Calculated properties

DFT-PBEsol gives CaSnTe2 in P4/mmm (remark: doubtful) a mixing enthalpy with respect to Fm-3m SnTe and Fm-3m CaTe of 21.41 meV/atom.